DFT results

Q: What does HSE06 give for Bi$_3$AuO$_6$ (P2/m)?
A: The electronic part of the relative permittivity (ε$_{el}$) is 5.89, the optical index n is 2.43, the optical anisotropy Δn is 0.229, the reflectivity below the band gap is 0.173 and the clamped-ion polarisability is 22.9 Å³ per formula unit.

Q: What does HSE06 give for free holes in TmP$_5$ (P2$_1$/m)?
A: The (S²σ/τ)_max at T = 300 K subject to abs(S) ≥ 100 μV/K is 3.3 ×10¹⁰ W/(m K² s) and the (S²σ/τ)_max at T = 600 K subject to abs(S) ≥ 100 μV/K is 15 ×10¹⁰ W/(m K² s).

Q: What does r²SCAN+rVV10 give for ScHBrCl (P6$_3$mc) (at 600 K)?
A: The median velocity of phonons carrying heat along the best-conducting direction is 2.6 km/s and the median lifetime of heat-carrying phonons along the direction of highest thermal conductivity is 4.3 ps.

Q: What does r²SCAN+rVV10 give for AgGe$_2$AsSe$_6$ (C2/c)?
A: The average self-force constant of Ag is 64 N/m, the average self-force constant of Ge is 182 N/m, the average self-force constant of As is 114 N/m and the average self-force constant of Se is 111 N/m.

Q: What does HSE06 + spin-orbit coupling give for conduction-band electrons in Mg$_4$Se$_3$S (Pm$\bar{3}$m)?
A: The Seebeck coefficient at 300 K and a carrier concentration of 1e+18 cm⁻³ is -341 μV K⁻¹, the Seebeck coefficient at 300 K and a carrier concentration of 1e+19 cm⁻³ is -159 μV K⁻¹ and the Seebeck coefficient at 300 K and a carrier concentration of 1e+20 cm⁻³ is -72 μV K⁻¹.

Q: What does r²SCAN give for MgCuP (Pnma)?
A: The highest polar LO phonon frequency is 358 cm⁻¹.

Task: estimate the r²SCAN+rVV10 result for PtGeO$_4$ (C2/m) (at 600 K).
Answer: force from third-order IFCs as % of that from second-order IFCs at classical thermal displacements 16, four-phonon percentage of the total scattering rate of heat-carrying phonons 6 and percentage of lattice thermal conductivity from wave-like tunnelling 1

Task: estimate the r²SCAN result for Sr$_2$ZrO$_4$ (Pbam) (at 300 K).
Answer: lattice thermal conductivity κ$_L$ of an individual 100 nm crystallite along the a axis 3.5 W m⁻¹ K⁻¹, lattice thermal conductivity along the b axis within a single 100 nm grain 3.4 W m⁻¹ K⁻¹ and κ$_L$ along c in a single 100 nm grain 6.9 W m⁻¹ K⁻¹